Relaxed structures from a DFT study of the Ga vacancy at the Ga core of the 90° Shockley partial in GaSb (F-43m)

They can include metastable forms and reference structures, such as a clean host or a free molecule. Learned potentials proposed many of the starting structures, and made any amorphous part.

The defect in the dipole's cell (Ga287Sb288, charge -2, net moment 1 μB), relaxed in r2SCAN:
575
Lattice="21.2393 -21.3152 0.0118 23.7565 21.3152 -0.032 0 0 17.3492" pbc="T T T"
Sb 22.142 -18.209 0.03
Ga 24.62 -17.311 0.034
Sb 24.499 -14.654 0.02
Sb 16.976 -14.649 0.021
Ga 19.486 -13.758 0.024
Ga 26.965 -13.719 0.015
Sb 11.882 -11.102 0.03
Sb 19.446 -11.094 0.014
Sb 26.922 -11.076 0.002
Ga 14.406 -10.196 0.003
Ga 21.956 -10.21 0.01
Sb 21.984 -7.549 0.004
Ga 24.491 -6.653 -0.001
Ga 31.913 -6.704 0.008
Ga 9.367 -6.552 0.034
Ga 16.978 -6.649 -0.001
Sb 31.952 -4.06 0.003
Sb 17.082 -3.989 -0.005
Sb 24.605 -3.992 -0.004
Sb 9.332 -3.864 0.041
Ga 4.185 -3.098 0.04
Ga 27.117 -3.092 -0.008
Sb 19.945 -0.465 -0.005
Sb 41.378 -0.468 -0.019
Sb 38.349 3.048 0.012
Sb 22.819 3.099 -0.012
Sb 8.316 3.157 0.017
Ga 25.352 4.011 -0.008
Ga 40.845 4.004 0.003
Ga 10.752 4.105 0.021
Sb 17.993 6.617 -0.008
Sb 33.091 6.601 0.018
Sb 25.488 6.672 -0.005
Ga 20.486 7.524 -0.012
Ga 35.626 7.516 0.001
Ga 28.017 7.558 0.003
Sb 20.549 10.183 -0.005
Sb 28.074 10.228 0.001
Ga 15.612 11.047 0.012
Ga 23.041 11.094 -0.009
Ga 30.598 11.129 0.017
Sb 15.59 13.679 0.045
Sb 23.027 13.755 -0.009
Sb 30.606 13.81 0.007
Ga 18.055 14.589 -0.017
Ga 25.523 14.657 -0.005
Sb 25.439 17.316 -0.007
Ga 20.412 18.185 -0.011
Ga 34.447 -3.262 0.146
Sb 3.842 -0.44 0.135
Ga 1.285 0.451 0.056
Ga 33.068 3.908 0.053
Ga 9.036 0.552 0.183
Sb 34.947 -0.689 0.588
Sb 37.567 -0.622 2.004
Sb 30.625 -11.079 2.146
Ga 13.173 -6.555 2.122
Sb 13.197 -3.879 2.093
Ga 15.781 -3.055 2.125
Sb 31.099 -0.485 2.135
Sb 16.053 -0.401 2.102
Sb 23.697 -0.444 2.144
Ga 18.634 0.434 2.102
Ga 26.262 0.457 2.103
Sb 11.761 2.915 2.131
Sb 19.057 3.076 2.143
Sb 26.614 3.105 2.146
Ga 21.572 3.983 2.143
Ga 9.426 7.612 2.112
Sb 18.397 -18.202 2.191
Ga 20.888 -17.301 2.196
Sb 20.76 -14.647 2.187
Sb 28.202 -14.613 2.166
Ga 15.659 -13.803 2.19
Ga 23.254 -13.759 2.185
Sb 15.652 -11.115 2.18
Sb 23.206 -11.102 2.175
Ga 33.126 -10.271 2.156
Ga 10.62 -10.165 2.201
Ga 18.176 -10.213 2.185
Ga 25.695 -10.199 2.174
Sb 33.115 -7.647 2.16
Sb 10.64 -7.47 2.201
Sb 18.21 -7.539 2.184
Sb 25.718 -7.546 2.166
Ga 35.595 -6.813 2.249
Ga 20.737 -6.66 2.173
Ga 28.211 -6.66 2.159
Sb 20.852 -3.997 2.173
Sb 28.308 -4.005 2.16
Sb 5.513 -3.943 2.21
Ga 38.017 -3.223 2.163
Ga 23.379 -3.095 2.16
Ga 30.807 -3.142 2.181
Ga 42.546 0.463 2.156
Sb 4.623 3.1 2.189
Ga 36.942 3.849 2.175
Ga 29.193 3.962 2.16
Ga 7.056 4.061 2.162
Ga 14.096 4.054 2.168
Sb 21.726 6.643 2.153
Sb 29.284 6.639 2.161
Sb 36.885 6.56 2.164
Sb 14.306 6.685 2.161
Ga 16.793 7.522 2.164
Ga 31.833 7.501 2.202
Ga 24.231 7.556 2.158
Sb 16.837 10.165 2.177
Sb 24.297 10.219 2.161
Sb 31.865 10.198 2.182
Ga 19.311 11.074 2.162
Ga 26.807 11.122 2.165
Sb 19.29 13.726 2.162
Sb 26.807 13.789 2.164
Ga 21.765 14.631 2.159
Ga 29.322 14.703 2.176
Sb 21.668 17.285 2.152
Ga 24.14 18.191 2.156
Sb 23.814 20.852 2.171
Sb 35.586 -4.191 2.318
Ga 8.036 -2.983 2.25
Ga 5.213 0.47 2.253
Sb 34.289 3.007 2.266
Sb 7.854 -0.306 2.434
Ga 33.577 0.433 2.531
Sb 12.421 -0.304 3.732
Ga 38.74 0.446 4.208
Ga 10.685 4.165 4.179
Ga 26.969 -13.759 4.347
Sb 19.452 -11.105 4.344
Sb 26.912 -11.112 4.34
Ga 14.396 -10.171 4.341
Ga 21.959 -10.216 4.342
Ga 29.391 -10.231 4.323
Sb 21.991 -7.557 4.333
Sb 29.386 -7.599 4.329
Sb 14.41 -7.482 4.32
Ga 31.885 -6.815 4.327
Ga 24.492 -6.653 4.332
Ga 16.948 -6.603 4.343
Sb 31.9 -4.199 4.33
Sb 39.229 -4.064 4.35
Sb 24.606 -3.997 4.322
Sb 17.018 -3.927 4.338
Ga 19.584 -3.088 4.327
Ga 27.112 -3.099 4.325
Ga 12.069 -2.869 4.319
Sb 41.304 -0.466 4.288
Sb 19.831 -0.432 4.324
Sb 27.39 -0.448 4.306
Ga 22.415 0.449 4.303
Ga 29.899 0.424 4.297
Ga 1.306 0.455 4.335
Sb 15.373 3.07 4.269
Sb 22.811 3.095 4.306
Sb 38.33 3.087 4.332
Ga 17.856 3.962 4.318
Ga 25.351 3.997 4.309
Ga 40.849 3.997 4.321
Sb 18.006 6.621 4.327
Sb 25.488 6.663 4.318
Sb 10.633 6.777 4.287
Ga 20.494 7.523 4.323
Ga 35.625 7.501 4.34
Ga 13.115 7.601 4.322
Ga 28.017 7.555 4.322
Sb 13.119 10.226 4.331
Sb 20.551 10.179 4.324
Sb 28.078 10.229 4.327
Ga 23.038 11.091 4.33
Ga 30.604 11.139 4.341
Sb 23.02 13.749 4.328
Sb 30.623 13.826 4.339
Ga 18.059 14.605 4.338
Ga 25.513 14.646 4.329
Sb 25.414 17.303 4.326
Ga 20.431 18.196 4.321
Sb 22.144 -18.21 4.363
Ga 24.62 -17.311 4.368
Sb 16.978 -14.659 4.352
Sb 24.493 -14.659 4.354
Ga 19.489 -13.766 4.352
Sb 11.88 -11.114 4.362
Ga 9.388 -6.499 4.377
Sb 9.433 -3.799 4.393
Ga 4.148 -3.108 4.359
Sb 3.833 -0.444 4.351
Ga 14.894 0.411 4.352
Sb 30.422 3.056 4.354
Sb 8.222 3.255 4.369
Ga 33.05 3.884 4.447
Sb 33.086 6.584 4.4
Ga 15.618 11.037 4.352
Sb 15.608 13.664 4.387
Ga 34.337 -3.29 4.477
Ga 8.832 0.693 4.78
Sb 33.912 -0.701 4.934
Ga 11.112 0.633 5.777
Sb 31.241 -0.608 6.318
Sb 37.729 -0.494 6.439
Sb 11.777 3.168 6.366
Sb 18.375 -18.212 6.528
Ga 20.871 -17.316 6.531
Sb 20.75 -14.658 6.525
Sb 28.184 -14.604 6.541
Ga 15.707 -13.758 6.52
Ga 23.245 -13.77 6.523
Sb 15.677 -11.088 6.504
Sb 23.197 -11.111 6.514
Sb 30.625 -11.075 6.497
Ga 10.62 -10.177 6.532
Ga 18.196 -10.202 6.508
Ga 25.685 -10.209 6.505
Ga 33.119 -10.241 6.511
Sb 25.705 -7.558 6.503
Sb 33.114 -7.613 6.519
Sb 10.634 -7.485 6.536
Sb 18.227 -7.538 6.491
Ga 20.749 -6.656 6.495
Ga 28.196 -6.68 6.497
Ga 13.171 -6.572 6.515
Sb 5.438 -4.007 6.528
Sb 20.862 -3.997 6.476
Sb 28.273 -4.037 6.498
Sb 13.213 -3.893 6.505
Ga 30.758 -3.194 6.467
Ga 37.982 -3.161 6.503
Ga 7.932 -3.059 6.522
Ga 23.385 -3.096 6.484
Ga 15.787 -3.014 6.545
Sb 23.675 -0.444 6.459
Ga 18.596 0.439 6.535
Ga 26.196 0.474 6.464
Ga 42.56 0.453 6.452
Sb 4.596 3.111 6.537
Sb 19.085 3.079 6.482
Sb 26.585 3.117 6.487
Ga 14.263 4.003 6.452
Ga 21.596 3.979 6.481
Ga 29.148 4 6.489
Ga 37.038 3.978 6.529
Ga 7.037 4.074 6.545
Sb 21.734 6.642 6.49
Sb 36.949 6.647 6.508
Sb 14.315 6.655 6.472
Sb 29.263 6.665 6.5
Ga 16.799 7.523 6.497
Ga 24.239 7.541 6.49
Ga 31.806 7.535 6.535
Ga 9.415 7.607 6.465
Sb 16.84 10.166 6.519
Sb 24.292 10.202 6.495
Sb 31.854 10.216 6.517
Ga 19.321 11.062 6.495
Ga 26.798 11.093 6.498
Sb 19.304 13.709 6.493
Sb 26.777 13.755 6.499
Ga 21.772 14.643 6.498
Ga 29.283 14.65 6.5
Sb 21.679 17.3 6.495
Ga 24.154 18.205 6.499
Sb 23.868 20.87 6.491
Ga 35.604 -6.79 6.563
Sb 35.58 -4.162 6.615
Ga 4.872 0.447 6.595
Sb 34.514 3.044 6.616
Sb 7.341 -0.444 6.652
Sb 15.992 -0.349 6.654
Ga 35.277 0.472 6.864
Sb 11.058 -0.423 8.25
Ga 30.042 0.441 8.515
Sb 17.102 -3.996 8.646
Ga 11.725 -3.015 8.571
Sb 19.977 -0.464 8.619
Sb 27.459 -0.444 8.596
Ga 38.933 0.429 8.579
Ga 22.488 0.454 8.63
Sb 30.438 3.082 8.636
Ga 10.683 4.094 8.567
Sb 10.637 6.724 8.62
Ga 13.123 7.561 8.638
Sb 13.122 10.19 8.65
Sb 22.126 -18.212 8.709
Ga 24.598 -17.311 8.709
Sb 16.98 -14.651 8.695
Sb 24.49 -14.652 8.698
Ga 19.491 -13.761 8.695
Ga 26.954 -13.712 8.693
Sb 11.879 -11.109 8.704
Sb 19.449 -11.098 8.683
Sb 26.92 -11.069 8.681
Ga 14.408 -10.214 8.68
Ga 21.956 -10.211 8.681
Ga 29.406 -10.182 8.66
Sb 14.451 -7.541 8.65
Sb 21.983 -7.55 8.671
Sb 29.425 -7.541 8.668
Ga 16.984 -6.656 8.667
Ga 24.487 -6.651 8.669
Ga 31.92 -6.687 8.679
Ga 9.309 -6.624 8.705
Sb 39.223 -4.094 8.652
Sb 9.223 -3.961 8.711
Sb 24.596 -3.991 8.659
Sb 31.961 -4.039 8.672
Ga 4.164 -3.108 8.714
Ga 19.646 -3.113 8.657
Ga 27.102 -3.087 8.655
Sb 41.429 -0.463 8.655
Ga 1.268 0.448 8.748
Sb 8.268 3.104 8.679
Sb 22.826 3.101 8.654
Sb 38.356 3.055 8.686
Sb 15.496 3.237 8.653
Ga 33.052 3.892 8.724
Ga 25.353 4.007 8.659
Ga 40.856 4.005 8.678
Ga 17.972 4.052 8.655
Sb 33.085 6.59 8.69
Sb 18.053 6.686 8.665
Sb 25.484 6.665 8.666
Ga 28.009 7.545 8.674
Ga 35.619 7.511 8.673
Ga 20.536 7.564 8.662
Sb 20.57 10.212 8.669
Sb 28.057 10.209 8.675
Ga 15.608 11.05 8.686
Ga 23.057 11.107 8.666
Ga 30.577 11.094 8.689
Sb 15.59 13.686 8.725
Sb 23.029 13.762 8.668
Sb 30.559 13.764 8.679
Ga 18.062 14.581 8.656
Ga 25.522 14.654 8.671
Sb 25.425 17.311 8.672
Ga 20.423 18.184 8.666
Ga 34.466 -3.259 8.828
Sb 3.801 -0.452 8.819
Ga 8.594 0.421 8.797
Ga 14.92 0.673 8.946
Sb 34.978 -0.678 9.3
Ga 12.659 0.671 10.003
Sb 37.608 -0.645 10.601
Sb 13.236 -3.878 10.69
Sb 11.868 3.158 10.708
Sb 28.191 -14.624 10.841
Sb 30.621 -11.082 10.819
Ga 33.123 -10.274 10.824
Sb 33.114 -7.65 10.828
Sb 18.218 -7.555 10.847
Sb 25.712 -7.542 10.84
Ga 20.741 -6.667 10.843
Ga 28.204 -6.653 10.833
Ga 13.183 -6.564 10.776
Sb 20.864 -4.004 10.836
Sb 28.292 -3.999 10.826
Ga 38.009 -3.257 10.835
Ga 15.86 -3.059 10.793
Ga 23.384 -3.095 10.83
Ga 30.791 -3.14 10.844
Sb 31.053 -0.48 10.767
Sb 16.41 -0.44 10.824
Sb 23.682 -0.443 10.811
Ga 18.892 0.441 10.828
Ga 26.223 0.465 10.772
Sb 19.127 3.098 10.825
Sb 26.605 3.109 10.824
Ga 36.929 3.845 10.844
Ga 7.037 4.047 10.815
Ga 21.622 3.999 10.83
Ga 29.183 3.968 10.832
Ga 14.278 4.146 10.793
Sb 29.28 6.643 10.838
Sb 36.88 6.556 10.836
Sb 21.75 6.656 10.832
Sb 14.343 6.758 10.832
Ga 9.411 7.607 10.778
Ga 16.837 7.561 10.836
Ga 24.249 7.561 10.836
Sb 24.301 10.221 10.839
Ga 19.329 11.091 10.84
Ga 26.807 11.117 10.843
Sb 19.298 13.738 10.842
Sb 26.796 13.779 10.844
Ga 21.774 14.639 10.84
Sb 21.672 17.292 10.836
Ga 24.145 18.196 10.843
Sb 18.399 -18.201 10.873
Ga 20.89 -17.302 10.881
Sb 20.758 -14.648 10.866
Ga 15.658 -13.815 10.864
Ga 23.251 -13.76 10.865
Sb 15.655 -11.129 10.854
Sb 23.203 -11.102 10.851
Ga 10.623 -10.169 10.875
Ga 18.179 -10.226 10.854
Ga 25.69 -10.194 10.85
Sb 10.641 -7.473 10.865
Ga 35.592 -6.811 10.932
Sb 5.476 -3.969 10.89
Ga 7.985 -3.023 10.927
Ga 42.555 0.465 10.853
Sb 34.271 3 10.945
Sb 4.603 3.095 10.864
Ga 31.831 7.5 10.874
Sb 16.853 10.193 10.851
Sb 31.865 10.196 10.855
Ga 29.306 14.682 10.854
Sb 23.83 20.857 10.885
Sb 35.566 -4.183 11.017
Ga 5.119 0.455 10.967
Sb 7.703 -0.362 11.145
Ga 33.52 0.43 11.207
Sb 12.703 -0.386 12.497
Ga 12.109 -2.976 12.913
Sb 41.249 -0.467 12.945
Ga 29.859 0.439 12.921
Ga 38.666 0.439 12.894
Sb 15.414 3.098 12.938
Ga 10.655 4.124 12.898
Sb 10.645 6.751 12.929
Sb 16.972 -14.664 13.03
Sb 24.492 -14.662 13.034
Ga 19.484 -13.77 13.03
Ga 26.967 -13.764 13.024
Sb 11.882 -11.114 13.037
Sb 19.449 -11.109 13.022
Sb 26.908 -11.116 13.013
Ga 14.398 -10.176 13.01
Ga 21.956 -10.219 13.018
Ga 29.388 -10.24 12.998
Sb 21.987 -7.559 13.01
Sb 29.377 -7.609 12.999
Sb 14.42 -7.486 12.98
Ga 31.879 -6.84 12.998
Ga 24.487 -6.652 13.007
Ga 16.966 -6.634 13.011
Ga 9.405 -6.496 13.044
Sb 31.874 -4.224 12.988
Sb 39.22 -4.064 13.034
Sb 17.064 -3.967 12.999
Sb 24.599 -3.995 12.999
Ga 19.625 -3.102 13.003
Ga 27.102 -3.096 12.995
Sb 27.356 -0.442 12.975
Ga 15.179 0.42 12.967
Ga 22.506 0.452 13.02
Sb 22.832 3.104 13.004
Sb 30.416 3.061 13.027
Sb 38.318 3.085 13
Sb 8.211 3.205 13.015
Ga 17.897 3.979 12.987
Ga 25.364 4.008 12.997
Ga 40.845 3.992 12.998
Sb 18.024 6.634 13.002
Sb 25.498 6.673 13.003
Ga 20.511 7.532 12.999
Ga 35.624 7.499 13.016
Ga 13.118 7.61 12.995
Ga 28.025 7.565 13.003
Sb 13.114 10.232 13.004
Sb 20.559 10.187 13.004
Sb 28.086 10.239 13.007
Ga 15.617 11.033 13.028
Ga 23.046 11.097 13.008
Ga 30.613 11.147 13.016
Sb 23.025 13.755 13.01
Sb 30.635 13.837 13.013
Ga 18.056 14.603 13.017
Ga 25.519 14.651 13.013
Sb 25.421 17.308 13.012
Ga 20.419 18.197 12.998
Sb 22.15 -18.211 13.051
Ga 24.628 -17.315 13.055
Sb 9.442 -3.787 13.051
Ga 4.157 -3.105 13.056
Sb 19.969 -0.453 13.053
Sb 3.862 -0.44 13.118
Ga 1.323 0.454 13.065
Ga 33.044 3.893 13.124
Sb 33.082 6.59 13.074
Sb 15.606 13.659 13.065
Ga 34.291 -3.287 13.178
Ga 8.894 0.651 13.393
Sb 33.788 -0.693 13.656
Ga 11.195 0.646 14.376
Sb 31.16 -0.663 14.938
Ga 30.741 -3.262 15.141
Sb 37.663 -0.494 15.129
Ga 42.504 0.448 15.13
Sb 11.765 3.19 15.068
Ga 14.241 4.025 15.098
Sb 14.313 6.671 15.144
Ga 9.437 7.582 15.133
Sb 18.37 -18.212 15.204
Ga 20.87 -17.316 15.211
Sb 20.746 -14.658 15.204
Sb 28.2 -14.607 15.207
Ga 15.703 -13.754 15.196
Ga 23.243 -13.772 15.202
Sb 15.675 -11.083 15.18
Sb 23.193 -11.114 15.191
Sb 30.632 -11.095 15.163
Ga 10.626 -10.167 15.208
Ga 18.196 -10.204 15.187
Ga 25.682 -10.216 15.18
Ga 33.119 -10.246 15.191
Sb 25.696 -7.565 15.177
Sb 33.109 -7.62 15.194
Sb 10.65 -7.469 15.209
Sb 18.228 -7.542 15.176
Ga 35.598 -6.798 15.236
Ga 20.751 -6.662 15.177
Ga 28.189 -6.697 15.17
Ga 13.188 -6.566 15.169
Sb 28.248 -4.054 15.169
Sb 5.488 -3.975 15.209
Sb 20.868 -4.003 15.171
Sb 13.245 -3.88 15.164
Ga 37.96 -3.156 15.181
Ga 15.828 -3.065 15.184
Ga 23.393 -3.099 15.172
Ga 7.997 -3.02 15.222
Sb 23.712 -0.448 15.186
Ga 18.681 0.44 15.213
Ga 26.228 0.477 15.171
Sb 4.635 3.111 15.218
Sb 19.07 3.083 15.172
Sb 26.593 3.122 15.174
Ga 21.589 3.985 15.17
Ga 29.152 4.004 15.169
Ga 37.035 3.976 15.206
Ga 7.078 4.072 15.214
Sb 21.733 6.645 15.172
Sb 36.948 6.646 15.183
Sb 29.27 6.67 15.18
Ga 16.8 7.521 15.169
Ga 24.241 7.549 15.172
Ga 31.811 7.545 15.213
Sb 16.841 10.162 15.193
Sb 24.3 10.211 15.175
Sb 31.861 10.229 15.193
Ga 19.319 11.062 15.172
Ga 26.809 11.109 15.177
Sb 19.301 13.711 15.173
Sb 26.801 13.773 15.178
Ga 21.768 14.644 15.174
Ga 29.313 14.677 15.181
Sb 21.673 17.303 15.171
Ga 24.149 18.207 15.178
Sb 23.827 20.868 15.175
Sb 35.564 -4.171 15.29
Sb 16.094 -0.411 15.273
Ga 5.037 0.461 15.327
Sb 34.508 3.058 15.286
Sb 7.58 -0.387 15.444
Ga 35.195 0.473 15.552
Sb 11.762 -0.218 16.905
Ga 30.122 0.446 17.229
Ga 29.41 -10.199 17.329
Sb 29.421 -7.557 17.339
Sb 14.442 -7.52 17.331
Sb 39.211 -4.085 17.328
Ga 19.63 -3.116 17.341
Ga 11.873 -2.893 17.277
Sb 27.529 -0.45 17.271
Ga 38.87 0.405 17.297
Ga 14.611 0.543 17.333
Ga 22.473 0.451 17.335
Sb 15.297 3.147 17.337
Sb 30.459 3.091 17.308
Ga 17.832 3.957 17.332
Sb 10.657 6.73 17.301
Ga 13.132 7.568 17.326
Sb 13.128 10.194 17.33
